First-principles data

r²SCAN on HSE06 geometries predicts that an aluminum–fluorine defect pair (Al_{Si}–F_{i}) in low quartz (SiO2) (charge +1, spin 1/2, about C1 symmetry, nucleus: O with 1 Si at 1.62 Å and 1 Al at 1.69 Å, 2.63 Å from the atom with the most spin) (remark: a lower, rearranged state exists; HSE06, which gave the structure, may spread the hole too far) has a quadrupole coupling eQVzz/h of ¹⁷O of 4.88 MHz and a net spin on the atom (in its Voronoi cell) of 0.251 electrons.